Computed values

HSE06 gives Ag incorporated on the Hf sublattice (AgHf) in baddeleyite-type HfO2 (charge -2, spin 1/2, about C1 symmetry, nucleus: Ag with 4 O at 2.06 to 2.23 Å, part of the defect and with the most spin) (remark: transition-metal guests' couplings missed their lab check; the orbital term is left out, and may be large) a ¹⁰⁷Ag A-tensor principal component (smallest in magnitude) of 72.2 MHz, a ¹⁰⁷Ag HFC tensor eigenvalue with the second-largest absolute value of 96.8 MHz, a largest-magnitude principal value of the ¹⁰⁷Ag hyperfine tensor of 192 MHz and an A_iso,cp(¹⁰⁷Ag) of 21.6 MHz.